native oxide of molybdenum, modeled as amorphous MoO3 with 4.1 OH per nm², reaction [C2H5O]* + Ru(EtCp)2 → EtCp* + [C2H5O]Ru(EtCp) (Ru(EtCp)2 = bis(ethylcyclopentadienyl)ruthenium) at a full inhibitor layer of ethanol (bound by EtOH + OH* → C2H5O* + H2O; 3.4 per nm²), less one molecule per cell,, 1.46 nm² supercell, gas pressure 10 Pa; transition-state theory on HSE06-D3(BJ)//r²SCAN+rVV10 (remark: not checked against measurements; no saddle was found; one patch of a glass that a learned potential made; the adsorbed precursor is ionized, so this holds only at about one per cell; the products lie above the transition state; with estimated vibrations); log10 of the net rate per site in s⁻¹, ignoring competing reactions (150 °C) -25.2; log10 of the net rate per site in s⁻¹, ignoring competing reactions (250 °C) -19.6; log10 of the net rate per site in s⁻¹, ignoring competing reactions (350 °C) -15.9
bare TaN(100), cubic phase, distorted, Mo(C6H6)2 adsorbed, surface cell area 1.54 nm²; RPBE//r²SCAN+rVV10 (remark: not checked against measurements; a lower, reacted state exists; a structure isn't fully relaxed; its electronic state is in doubt; the ideal slab's distortion is peculiar to this cell); molecular adsorption energy (negative if bound) 0.92 eV
aminated monoclinic HfO2(001) with 3.8 × 10¹⁴ cm⁻² bridging NH2 and 3.8 × 10¹⁴ cm⁻² bridging OH, reaction [C6H6N]* + MoO2Cl2 → Cl* + [C6H6N]MoO2Cl at a full inhibitor layer of aniline (bound by aniline + NH2* → C6H6N* + NH3; 3.8 per nm²), less one molecule per cell,, 1.06 nm² supercell, gas pressure 10 Pa; transition-state theory on r²SCAN+rVV10 (remark: not checked against measurements; in the adsorbed product the ligand only bridges to the surface; no saddle was found; the products lie above the transition state; the slab has a lower form; with estimated vibrations); log10 of the net rate per site in s⁻¹, ignoring competing reactions (250 °C) -0.8; log10 of the net rate per site in s⁻¹, ignoring competing reactions (400 °C) 1.1; log10 of the net rate per site in s⁻¹, ignoring competing reactions (550 °C) 1.8
hydroxylated wurtzite ZnO(0001), with 5.6 bridging OH per nm², Mo(CO)6 adsorbed, 1.08 nm² cell, gas at 10 Pa; transition-state theory on ωB97M-V//r²SCAN+rVV10 (remark: not checked against measurements; the polar slab has an unscreened field); log10 of the equilibrium fractional coverage by the intact molecule, ignoring reactions (250 °C) -8.1